monoclinic HfO2 (P21/c), Te on the O site, on the O site with 4 Hf neighbours at a mean 2.20 Å, net spin 1 μB at charge +5 and 0 μB at charge +4, in a metastable form at charge +5
functional: HSE
remark: it has rearranged away from the named sites; one charge is never the lowest (negative U); an unsure charge correction; such values missed their lab check
relaxation energy (charge +5, from the geometry of charge +4): 0.90 eV
Huang Rhys factor (charge +5, from the geometry of charge +4): 31
effective phonon energy (charge +5, along the +5/+4 configuration coordinate): 22 meV
relaxation energy (charge +4, from the geometry of charge +5): 1.11 eV
Huang Rhys factor (charge +4, from the geometry of charge +5): 38
effective phonon energy (charge +4, along the +5/+4 configuration coordinate): 24 meV